First-principles data

- (2×1)-reconstructed Si0.5Ge0.5(100) with each dimer atom capped by a single H, surface Ge atom (bonded to H and 3 Si; level with the surface's top heavy atom): HSE06 ΔSCF on r2SCAN+rVV10 geometries (remark: one random arrangement of the alloy; a 3p hole stands in for the 3d one) Ge 3d5/2 photoelectron peak position on a vacuum-referenced binding-energy scale calibrated with one experimental line 33.91 eV, germanium 3d5/2 core-electron binding energy shift (ΔCEBE) from the same level in the substrate 0.22 eV
- β-Si3N4(0001) termination carrying 6.0 NH2 + 6.0 NH per nm², surface N atom (bonded to 2 H and Si, and to F of the adsorbate; donating an H bond to F; level with the adsorbate-free surface's top heavy atom) beside reacted ClF3 (split into ClF2 (with no bond to the surface) and F (on N)), adsorbate coverage of 0.67 per nm²: PBEsol ΔSCF on r2SCAN+rVV10 geometries (remark: its lab check passed, but had no case like this; other products may be lower; less sure, as electrons probably drifted into a level that the hole pulls down) N 1s core-electron binding energy (CEBE) from the adsorbate-free substrate's vacuum level on a scale anchored to one measured line 405.88 eV, nitrogen 1s core-electron binding energy shift (ΔCEBE) from the same level in the substrate 5.33 eV
- glassy Si2N2O, reaction Si-N + NH3 → Si-NH2 + H-N of one molecule with one Si-N bond, one representative bond, d(Si–N) = 1.75 Å, forming ∠Si–N–Si = 90° and 151°, attacked Si bound to 4 N, leaving N to 3 Si: rev-vdW-DF2 on r2SCAN+rVV10 geometries (remark: not checked against measurements; a learned potential made the glass; other bonds change too) energy of the pre-reaction complex relative to the gas-phase molecule and the bare glass 0.58 eV
- the gas-phase oxygen transfer Rh(acac) + N2O → RhO(acac) + N2, acac: acetylacetonate: ωB97X-D3(BJ) (remark: a ground state's spin is unsure) q(Rh) (Hirshfeld, reactant 1) 0.36 e
- Al (Fm-3m), Cd on Al's site at the coherent twin boundary on (111), relative to its site in the bulk: RPBE on rescaled r2SCAN geometries (VASP) (remark: not checked against measurements) segregation energy in a hexagonally stacked layer 0.0 Å from the fault centre -0.029 eV, site energy at 2.3 Å from the fault center (cubic stacking) -0.001 eV
- interstitial O in amorphous InGaZnO4 (cooled at 270 K/ps), at a site where it rests at charge 0 as a peroxide ion, with O bonded to In at 2.18 Å, In at 2.21 Å, and O bonded to In at 2.11 Å, Fermi level at the conduction band minimum, against ½O2: DD-PBE0 (remark: a learned potential made the glass; not checked against measurements, and a related check on crystals missed; a single hole may be bound too weakly; one site in one model) formation energy in charge state -1 0.25 eV
- the Σ21 (541)[-111] symmetric tilt grain boundary in fcc Cu: PBEsol + Landauer transport (remark: the same calculation in r2SCAN missed its lab check) resistance–area product (RA) 0.114 fΩ m², mean reflection coefficient for electrons 11.7 %, specific Landauer conductance (per unit area) 1.027 ×10¹⁵ S/m²
- reaction AlCpI2* → AlI2* + (Cp)* on Al/Ir-terminated IrAl(110): harmonic transition-state theory on rev-vdW-DF2 (remark: this method missed its lab check on barriers; further bonds break past the saddle) base-10 logarithm of the forward reaction rate constant in s⁻¹ at 200 °C 5.8, base-10 logarithm of the forward reaction rate constant in s⁻¹ at 300 °C 7.2, base-10 logarithm of the forward reaction rate constant in s⁻¹ at 400 °C 8.1, 300 °C reverse rate constant per site at unit coverages, log10(k/s⁻¹) 8.5, log10 of the probability of reaction per surface impingement from the gas at 300 °C 0.0